Computed values

Cs3SbBr6 (P4_2/m, #84) was studied in r2SCAN+rVV10 shifted to the HSE06 gap, where its n(0) equals 1.97, its high-frequency dielectric constant equals 3.90, its RI at 589 nm equals 2.07, its Δn (long-wavelength limit) equals 0.009, its birefringence value (Δn) at λ = 589 nm equals 0.005 and its Vd equals 13.
Within r2SCAN+U shifted to the HSE06 gap, SrLaMnTaO6 (Pc, #7) is found to have a n(0) of 2.05, a high-frequency dielectric constant of 4.22, a RI at 589 nm of 2.10, a Δn (long-wavelength limit) of 0.020, a birefringence value (Δn) at λ = 589 nm of 0.020 and a Vd of 32.